crystal, system, functional, remark, isotropic ²⁷Al hyperfine coupling a [MHz], axial ²⁷Al hyperfine coupling b (A∥ = a + 2b) [MHz]
wurtzite AlN, "pair made of a Ge-for-Al substitution and the Al vacancy, charge +1, spin 3/2, about Cs symmetry, nucleus: Al with 4 N at 1.87 to 1.90 Å, 4.61 Å from the atom with the most spin", PBEsol on HSE06 geometries, the isotropic part lacks core polarization, -7.76, 0.30